Formula	Case	Theory	Remark	Result
dissociation step *CHC(CF₃)(O)O → *CF₃C(O)O + *CH on the (100) facet of Ir	-	harmonic transition-state theory on RPBE//rev-vdW-DF2	-	log10 of the forward rate constant in s⁻¹ (200 °C) 9.1; log10 of the forward rate constant in s⁻¹ (300 °C) 9.9; log10 of the forward rate constant in s⁻¹ (400 °C) 10.5; log10 of the backward rate constant in s⁻¹ (300 °C, per site at unit coverages) -5.0
Ni(CO)₄* → Ni(CO)₃* + CO* step on a mixed Al/Ni-terminated NiAl(110) slab carrying 5.3 co-adsorbed CH₃ per nm²	periodic surface cell of 0.94 square nanometres	harmonic transition-state theory on rev-vdW-DF2	this method missed its lab check on clean surfaces' barriers; may be too fast, as any rise to the separated fragments isn't counted	log10 of the forward rate constant in s⁻¹ (200 °C) 10.4; log10 of the forward rate constant in s⁻¹ (300 °C) 10.7; log10 of the forward rate constant in s⁻¹ (400 °C) 11.0
reaction Rh(MeCp)(chd)* → Rh(chd)* + (MeCp)* on Rh(100)	chd: 1,3-cyclohexadiene	harmonic transition-state theory on rev-vdW-DF2	this method missed its lab check on barriers; an adsorbed state has a lower form, perhaps behind a barrier; the path may rise further; only an estimate, as no saddle converged	log10 of the forward rate constant in s⁻¹ (200 °C) 10.0; log10 of the forward rate constant in s⁻¹ (300 °C) 10.4; log10 of the forward rate constant in s⁻¹ (400 °C) 10.6
the reaction HCHO* → HCO* + H* on Ru(0001) precovered with 3.1 Me-amd per nm²	1.59 nm² cell, Me-amd: N,N'-dimethylacetamidinate	harmonic transition-state theory on RPBE//rev-vdW-DF2	-	log10 of the forward rate constant in s⁻¹ (200 °C) 12.3; log10 of the forward rate constant in s⁻¹ (300 °C) 12.4; log10 of the forward rate constant in s⁻¹ (400 °C) 12.5
dissociation of adsorbed MoO₂I₂ into adsorbed MoO₂I and I on CH₃-precovered Mo(321) (7.2 CH₃ per nm²)	periodic surface cell of 1.11 square nanometres	harmonic transition-state theory on optB88-vdW//rev-vdW-DF2	the same calculation in rev-vdW-DF2 missed its lab check on clean surfaces' barriers; the layer rearranges into a higher form than its reference, and a lower one may exist; the search may have missed a lower arrangement of the layer; no saddle, and the path may rise further; may be too fast, as any rise to the separated fragments isn't counted	log10 of the forward rate constant in s⁻¹ (200 °C) 3.8; log10 of the forward rate constant in s⁻¹ (300 °C) 5.3; log10 of the forward rate constant in s⁻¹ (400 °C) 6.3; log10 of the reaction probability per collision from the gas (300 °C, if the layer doesn't block it) 0.0
the reaction AlCpCl* → AlCl* + (Cp)* on Al/Cu-terminated θ-CuAl2(101)	-	harmonic transition-state theory on r2SCAN+rVV10//rev-vdW-DF2	the same calculation in rev-vdW-DF2 missed its lab check on barriers	log10 of the forward rate constant in s⁻¹ (200 °C) 8.6; log10 of the forward rate constant in s⁻¹ (300 °C) 9.3; log10 of the forward rate constant in s⁻¹ (400 °C) 9.7; log10 of the backward rate constant in s⁻¹ (300 °C, per site at unit coverages) 8.8
Co(CH₂CHCH₂)(CO)₃* dissociation into Co(CH₂CHCH)(CO)₃* and H* on Si-terminated CoSi₂(111) with 8.1 preadsorbed Cl atoms per nm²	periodic surface cell of 1.49 square nanometres	harmonic transition-state theory on r2SCAN+rVV10//rev-vdW-DF2	the same calculation in rev-vdW-DF2 missed its lab check on clean surfaces' barriers; the surface itself rearranges; the barrier may be too high, as the path starts above the reactants' lowest state; the layer rearranges into a higher form than its reference, and a lower one may exist; may be too fast, as any rise to the separated fragments isn't counted	log10 of the forward rate constant in s⁻¹ (200 °C) -9.8; log10 of the forward rate constant in s⁻¹ (300 °C) -5.9; log10 of the forward rate constant in s⁻¹ (400 °C) -3.2
the reaction Ru(acac)2* + H* → Ru(acac)* + Hacac* on Al/Ru-terminated RuAl(110)	Hacac: acetylacetone (enol), acac: acetylacetonate	harmonic transition-state theory on RPBE//rev-vdW-DF2	the saddle is only one stage's, and another may be higher; DFT didn't follow the whole path	log10 of the forward rate constant in s⁻¹ (200 °C, per site at unit coverages) -8.6; log10 of the forward rate constant in s⁻¹ (300 °C, per site at unit coverages) -4.8; log10 of the forward rate constant in s⁻¹ (400 °C, per site at unit coverages) -2.1; log10 of the backward rate constant in s⁻¹ (300 °C, per site at unit coverages) -0.2